Calculated properties

| compound | space group | system | theory | remark | result |
|---|---|---|---|---|---|
| D022 ZrAl3 | I4/mmm | - | HSE06 | - | D(E) averaged from about 0.2 eV below to about 0.2 eV above E_F 0.275 states/eV per atom; average v_F 7.518 10⁵ m/s |
| In4AlP4Bi | Imm2 | - | PET-OMAD-S (machine-learned potential) | - | formation enthalpy -0.18 eV atom⁻¹ |
| Sr2RuH6 | Fm-3m | +2% (001) biaxial strain | r²SCAN | - | ε_s 10.4 |
| In5Al2As4P3 | R3m | +6.75% shear strain between [1-100] and [0001] | PET-MAD-S 1.6 (machine-learned potential) | - | minimum optical phonon frequency ω_min at the Γ point (imaginary modes negative) 27.55 cm-1 |
| rock-salt TiC | Fm-3m | -0.75% uniaxial strain along [001] | HSE06 | - | computed E_g 0.00 eV |
| NbBSe | R-3m | [1-100] axis strained uniaxially by +1.5% | rVV10 | - | D(E) averaged from about 0.2 eV below to about 0.2 eV above E_F 0.244 states/eV per atom; E(ε) − E(0) 2.576 meV atom⁻¹; applied uniaxial stress (σ > 0 for tension) 3.452 GPa |
| GeCO2Cl | C2/m | - | SevenNet-0 (machine-learned potential) | - | formation enthalpy -1.11 eV atom⁻¹ |
| WMoSn | I4/mmm | -0.5% (001) biaxial strain | GGA-PBEsol | without LO-TO splitting | highest-frequency Γ mode without LO–TO splitting 253 cm-1 |
| CaNiGeSi2 | I4mm | - | HSE03 | - | D(E) averaged from about 0.2 eV below to about 0.2 eV above E_F 0.249 states/eV per atom |
| Hg3S2Se | Pmn21 | - | GGA-PBEsol | without LO-TO splitting | highest-frequency Γ mode without LO–TO splitting 270 cm-1 |
| Ti3Au2Pb | P4/mmm | - | HSE06 | - | D(E) averaged from about 0.4 eV below to about 0.4 eV above E_F 0.431 states/eV per atom; spin polarization near the Fermi level 13.28 %; maximum spin magnetic moment on a single atom 1.274 μB |
| Ti5VC3 | P31m | - | r²SCAN | - | V/N 12.8 Å3/atom |